DFT (r2SCAN) gives crystalline Zr3HfN4 in contact with amorphous HfSiO4, with 7 O/nm² at the interface (remark: a learned potential made the glass; this method failed its lab check) an effective work function of 4.585 eV.

DFT (r2SCAN) gives Pt3Ni in contact with amorphous Al2O3 (remark: a learned potential made the glass; this method failed a lab check: effective work function on HfO₂) an effective work function of 5.108 eV.

DFT (r2SCAN) gives crystalline W3V on amorphous ZrO2 (remark: a learned potential made the glass; this method failed its lab check) an effective work function of 4.091 eV.

DFT (r2SCAN) gives Ru3Pd on amorphous ZrO2 (remark: a learned potential made the glass; this method failed a lab check: effective work function on HfO₂) an effective work function of 4.535 eV.

DFT (r2SCAN) predicts that crystalline Pt3Al in contact with amorphous HfO2, with 7 O/nm² at the interface (remark: a learned potential made the glass; this method failed its lab check) has an effective work function of 5.976 eV.

DFT (r2SCAN) gives largely disordered Ti3Ca in contact with amorphous HfO2 (remark: a learned potential made the glass; this method failed its lab check) an effective work function of 3.389 eV.

DFT (r2SCAN) predicts that Al in contact with amorphous HfSiO4 (remark: a learned potential made the glass; this method failed a lab check: effective work function on HfO₂) has an effective work function of 3.914 eV.

DFT (r2SCAN) predicts that largely disordered RhZr in contact with amorphous ZrO2, with 4.5 O/nm² at the interface (remark: a learned potential made the glass; this method failed its lab check) has an effective work function of 3.676 eV.